| Compound | Space group | Theory | Remark | Bulk/shear modulus ratio | Longitudinal sound velocity [km s⁻¹] | Transverse sound velocity [km s⁻¹] | vm [km s⁻¹] | T_Debye [K] | κ_min [W/mK] | lab value |
|---|---|---|---|---|---|---|---|---|---|---|
| C9H9NO2S | P-1 | r2SCAN+rVV10 | - | 2.45 | 3.73 | 1.92 | 2.15 | 298 | 0.92 | - |
| type-I clathrate Sn | #223 | r²SCAN | - | 1.77 | 3.63 | 2.06 | 2.30 | 200 | 0.37 | Sn (I41/amd): transverse speed of sound = 1.67 km/s (298 K); Sn (phase not stated): longitudinal speed of sound = 3.32 km/s (bulk (plate) velocity), Debye temperature = 195 K (calorimetric, low temperature) |
| TlGaTe2 | #140 | r2SCAN+rVV10 | - | 1.71 | 2.69 | 1.54 | 1.71 | 163 | 0.33 | Debye temperature = 155 K (TlSe type) |
| NaYSe2 | #166 | r2SCAN+rVV10 | - | 1.48 | 4.34 | 2.58 | 2.86 | 291 | 0.62 | - |
| Y5Pd4Ga | #123 | r²SCAN | metallic, and in good metals electrons carry most of the heat | 2.62 | 4.35 | 2.19 | 2.46 | 262 | 0.62 | - |
| palmierite-type Ba3Nb2O8 | - | r²SCAN | - | 2.69 | 4.56 | 2.27 | 2.55 | 293 | 0.75 | - |
| Ta2O3(SeO4)2 | #166 | r2SCAN+rVV10 | - | 1.48 | 4.82 | 2.88 | 3.18 | 392 | 1.0 | - |
| YSe2S | #63 | r2SCAN+rVV10 | metallic, and in good metals electrons carry most of the heat | 1.78 | 4.47 | 2.53 | 2.81 | 300 | 0.68 | - |
| MgNiGa6 | #166 | r²SCAN | metallic, and in good metals electrons carry most of the heat | 2.59 | 4.20 | 2.12 | 2.38 | 271 | 0.69 | - |
| BaSb2S4 | #14 | r2SCAN+rVV10 | - | 1.90 | 3.53 | 1.96 | 2.19 | 218 | 0.47 | - |
| Pd2ZnIn2 | P-3m1 | r²SCAN | metallic, and in good metals electrons carry most of the heat | 2.74 | 4.27 | 2.12 | 2.37 | 268 | 0.68 | - |
| AuGeSe | Pca21 | r²SCAN | metallic, and in good metals electrons carry most of the heat | 3.45 | 3.57 | 1.63 | 1.84 | 198 | 0.50 | - |
| Y3Au4Al2 | Amm2 | r²SCAN | metallic, and in good metals electrons carry most of the heat | 3.84 | 3.77 | 1.66 | 1.87 | 202 | 0.52 | - |
| Pd5Cu4Ag | #123 | r²SCAN | metallic, and in good metals electrons carry most of the heat | 3.49 | 4.58 | 2.08 | 2.35 | 292 | 0.85 | - |
| BaB2S4 | #9 | r²SCAN | - | 1.84 | 4.20 | 2.36 | 2.62 | 280 | 0.64 | - |
| C2H14CuF8N2O4V2 | #2 | r2SCAN+U+rVV10 | - | 2.54 | 4.87 | 2.48 | 2.78 | 402 | 1.3 | - |